Simulation summary

Calculations on Y$_{4}$In$_{2}$O$_{9}$ (space group Cm) with DFT (r2SCAN) yield an E$_{f}$ of -3.12 eV atom⁻¹.